When an O atom (bonded to 2 In and 1 Ga; 3.77 Å from the defect) at an O vacancy (charge 0; the missing O was bonded to 1 In, 1 Ga and 1 Zn; nearest metals In at 1.4 Å, Ga at 1.4 Å, Zn at 2.6 Å, Zn at 3.4 Å and Zn at 3.5 Å) in underdense amorphous InGaZnO₄ of density 5.24 g/cm³ is calculated with LAK on r2SCAN geometries (remark: such values missed their lab check; a learned potential made the glass), the quadrupole coupling C_Q of ¹⁷O is 4.96 MHz.